Computed values

crystal & symmetry & theory & remark & relative energy E$_{rel}$ (reference: Immm ordering) [meV/atom] \\
\hline
Cd$_{2}$SnS$_{3}$ & C2/c, #15 & DFT-HSE06 & doubtful: it includes the strain energy of another functional's geometry & -10.57 \\
In$_{2}$GaSb$_{3}$ & C2/c, #15 & PET-MAD-S 1.6 (machine-learned potential) & doubtful & -0.696 \\